DFT results

W2MoTe6 (space group P3m1) by r2SCAN meta-GGA => Kurtz–Perry effective second-harmonic generation coefficient d_KP 5.27 pm/V, maximum second-order NLO coefficient d for co-polarized fundamental and SH waves 7.50 pm/V, Miller's delta 0.002 pm/V
ZnBeSe2 (space group Pna21) by r2SCAN meta-GGA => Kurtz–Perry effective second-harmonic generation coefficient d_KP 6.67 pm/V, maximum second-order NLO coefficient d for co-polarized fundamental and SH waves 14.2 pm/V, Miller's delta 0.055 pm/V
SrGa2O4 (space group P21) by r2SCAN meta-GGA => Kurtz–Perry effective second-harmonic generation coefficient d_KP 0.46 pm/V, maximum second-order NLO coefficient d for co-polarized fundamental and SH waves 0.74 pm/V, Miller's delta 0.045 pm/V
Ba2Ga2SiO7 (space group P21) by r2SCAN meta-GGA => Kurtz–Perry effective second-harmonic generation coefficient d_KP 0.19 pm/V, maximum second-order NLO coefficient d for co-polarized fundamental and SH waves 0.32 pm/V, Miller's delta 0.021 pm/V
IrSi3As2 (space group P1) by r2SCAN meta-GGA => Kurtz–Perry effective second-harmonic generation coefficient d_KP 124 pm/V, maximum second-order NLO coefficient d for co-polarized fundamental and SH waves 290 pm/V, Miller's delta 0.030 pm/V
V2MoO8 (space group Cm) by r2SCAN meta-GGA => Kurtz–Perry effective second-harmonic generation coefficient d_KP 8.17 pm/V, maximum second-order NLO coefficient d for co-polarized fundamental and SH waves 13.2 pm/V, Miller's delta 0.077 pm/V
Ag5(BF4)F4 (space group I-4) by r2SCAN meta-GGA => Kurtz–Perry effective second-harmonic generation coefficient d_KP 2.07 pm/V, maximum second-order NLO coefficient d for co-polarized fundamental and SH waves 2.83 pm/V, Miller's delta 0.240 pm/V
Al2Si2O5(OH)4 (space group P1) by r2SCAN meta-GGA => Kurtz–Perry effective second-harmonic generation coefficient d_KP 0.39 pm/V, maximum second-order NLO coefficient d for co-polarized fundamental and SH waves 0.89 pm/V, Miller's delta 0.124 pm/V